Simulation summary

compound; space group; case; functional; remark; result
tetragonal Pb3SnLa4O4; No. 107; -; DFT-PBEsol; doubtful; density of states within about 0.4 eV of the Fermi level 0.271 states/eV per atom
trigonal WNbS2Se2; No. 156; -; HSEsol; -; density of states within about 0.4 eV of the Fermi level 0.311 states/eV per atom
cubic Cu3AsS4; No. 215; point defect W_Cu, site fraction 1/12; DFT-PBEsol; -; density of states within about 0.4 eV of the Fermi level 0.326 states/eV per atom
orthorhombic AlGaSc; No. 62; -; BEEF-vdW; -; density of states within about 0.4 eV of the Fermi level 0.560 states/eV per atom
tetragonal Cu2Pd9Co; No. 123; neutral point defect H_i, 48-atom simulation cell; N12; not the ground state; "density of states within about 0.4 eV of the Fermi level 1.155 states/eV per atom; spin polarisation near the Fermi level -27.75 %; largest spin moment on one atom 1.936 μB"
orthorhombic PdBa2O3; No. 71; -; vdW-DF-cx; -; density of states within about 0.4 eV of the Fermi level 0.242 states/eV per atom
MoSi2-type PdTi2; -; point defect Mg_Pd, site fraction 1/9; hybrid DFT (HSE06); -; density of states within about 0.4 eV of the Fermi level 0.511 states/eV per atom
monoclinic AlGa3N3As; No. 8; point defect Zn_Al (site 1 of 2), site fraction 1/4; DFT (LDA); -; density of states within about 0.4 eV of the Fermi level 0.051 states/eV per atom
tetragonal ZrLaGe; No. 139; point defect Bi_Ge, site fraction 1/10; hybrid DFT (HSE06); -; density of states within about 0.4 eV of the Fermi level 1.050 states/eV per atom
Ba2Pt5Au5; Pmmm; Ca substituting for Ba (next to 6 Au and 12 Pt), 1 in 4; HLE17; -; density of states within about 0.4 eV of the Fermi level 0.328 states/eV per atom
MAX-phase GaMo2C; -; point defect Au_Mo, site fraction 1/16; DFT (r2SCAN); -; density of states within about 0.4 eV of the Fermi level 0.515 states/eV per atom
tetragonal Ir2RuNb; No. 123; neutral point defect V_Ir, 32-atom simulation cell; SOGGA; -; density of states within about 0.4 eV of the Fermi level 0.766 states/eV per atom
Ti2AlN; P63/mmc; Pt substituting for Al, 25% Pt; hybrid DFT (HSE06); -; density of states within about 0.4 eV of the Fermi level 0.332 states/eV per atom
HfCoSi; Pnma; Au substituting for Co, 1 in 8; DFT-PBEsol; -; density of states within about 0.4 eV of the Fermi level 0.665 states/eV per atom
orthorhombic RhPbBaGe2; No. 42; -; DFT (r2SCAN); -; "density of states within about 0.4 eV of the Fermi level 0.415 states/eV per atom; shear modulus (Hill average) 34.28 GPa; Young's modulus (Hill average) 89.33 GPa; Poisson's ratio (Hill average) 0.303; longitudinal speed of sound in a polycrystal 3.829 km/s; transverse speed of sound in a polycrystal 2.036 km/s"
hexagonal ordered Hf0.5Zr0.5N; No. 187; neutral point defect V_Hf, 48-atom simulation cell; DFT (r2SCAN); -; density of states within about 0.4 eV of the Fermi level 0.250 states/eV per atom
tetragonal Al2Co3Fe; No. 123; point defect Ir_Co (8-fold site), site fraction 1/12; AM05; doubtful: the average over energy may be far from the value at the Fermi level itself, and can even change the other way; "density of states within about 0.4 eV of the Fermi level 0.512 states/eV per atom; spin polarisation near the Fermi level -19.43 %"
tetragonal Al2InLa9; No. 123; point defect Y_La (site 3 of 4), site fraction 1/18; DFT-PBEsol; -; density of states within about 0.4 eV of the Fermi level 1.179 states/eV per atom
1T-tantalum(IV) sulfide; -; point defect In_Ta, site fraction 1/9; r2SCAN-L; -; density of states within about 0.4 eV of the Fermi level 0.448 states/eV per atom
hexagonal niobium mononitride; No. 189; -; DFT (r2SCAN); -; density of states within about 0.4 eV of the Fermi level 0.140 states/eV per atom
Ca2IrSi; R3m; neutral Ir vacancy, 28-atom cell; rSCAN; -; density of states within about 0.4 eV of the Fermi level 0.698 states/eV per atom
B11 TiAg; P4/nmm; -; r2SCAN+SOC; -; density of states within about 0.4 eV of the Fermi level 0.513 states/eV per atom
Sr3NiAl3Ge2; P-62m; Sn substituting for Al, 16.7% Sn; LDA (VWN); -; density of states within about 0.4 eV of the Fermi level 0.413 states/eV per atom
rhombohedral LaSrTeSe; No. 160; neutral point defect V_Se, 28-atom simulation cell; DFT (r2SCAN); -; density of states within about 0.4 eV of the Fermi level 0.508 states/eV per atom
Zr4InN3; P63/mmc; -; DFT-PBEsol; -; density of states within about 0.4 eV of the Fermi level 0.280 states/eV per atom
TiTaAl4; I-4m2; neutral Ta vacancy, 24-atom cell; r2SCAN+D3(BJ); -; density of states within about 0.4 eV of the Fermi level 0.396 states/eV per atom
rhombohedral Ga2PtBa; No. 166; point defect Y_Ba, site fraction 1/8; r2SCAN+SOC; -; density of states within about 0.4 eV of the Fermi level 0.618 states/eV per atom
Sr2PdZn5; P21/m; Ni substituting for Zn (3-fold site), 1 in 20; optPBE-vdW; -; density of states within about 0.4 eV of the Fermi level 0.491 states/eV per atom
monoclinic PdTi10Sb5; No. 5; neutral point defect C_i, 32-atom simulation cell; HSEsol; -; density of states within about 0.4 eV of the Fermi level 0.551 states/eV per atom
Sc2CoNiGa10; P4/mmm; neutral Ga-on-Sc antisite, 28-atom cell; DFT-PBEsol; -; density of states within about 0.4 eV of the Fermi level 0.343 states/eV per atom
CaMgNiGe2; I-4m2; neutral Ni vacancy, 25-atom cell; hybrid DFT (HSE06); -; density of states within about 0.4 eV of the Fermi level 0.302 states/eV per atom
K2NiF4-type VSr2O4; -; point defect Lu_Sr, site fraction 1/10; DFT-PBEsol; -; "density of states within about 0.4 eV of the Fermi level 0.270 states/eV per atom; spin polarisation near the Fermi level 70.44 %; net spin moment of the cell 5.269 μB; largest spin moment on one atom 0.913 μB"